Simulation summary

| Compound | System | Theory | Result |
|---|---|---|---|
| gaseous SiCl3(NMe2) | name: trichloro(dimethylamino)silane | ωB97X-D3(BJ) | shortest center-to-ligand Si-Cl distance 2.031 Å; longest Si(center)–Cl(ligand) distance 2.044 Å; Si–N distance 1.684 Å; smallest angle subtended at silicon by two bonded chlorine atoms 107 deg; largest Cl–Si–Cl bond angle 109 deg; min ∠Cl-Si-N 110 deg |
| gaseous SiCl2(thf) | thf: tetrahydrofuran | PBE0-D3(BJ) | shortest centre–ligand Si–Cl bond length 2.128 Å; longest Si-Cl bond length, centre to ligand 2.155 Å; Si-O internuclear separation (center-ligand) 1.972 Å; IAO charge on the central Si 0.53 e; atoms-in-molecules (AIM) charge of the central Si atom 1.55 e |
| gaseous SiCl3(OPh) | name: trichloro(phenoxy)silane | ωB97X-D3(BJ) | shortest center-to-ligand Si-Cl distance 2.014 Å; longest Si(center)–Cl(ligand) distance 2.024 Å; Si–O distance 1.619 Å; smallest angle subtended at silicon by two bonded chlorine atoms 108 deg; largest Cl–Si–Cl bond angle 110 deg; min ∠Cl-Si-O 107 deg |
| gaseous SiCl3(OCH2CF3)⁻ | doublet, anion of: trichloro(2,2,2-trifluoroethoxy)silane | ωB97X-D3(BJ) | shortest center-to-ligand Si-Cl distance 2.126 Å; longest Si(center)–Cl(ligand) distance 2.288 Å; Si–O distance 1.676 Å; smallest angle subtended at silicon by two bonded chlorine atoms 97 deg; largest Cl–Si–Cl bond angle 158 deg; min ∠Cl-Si-O 94 deg |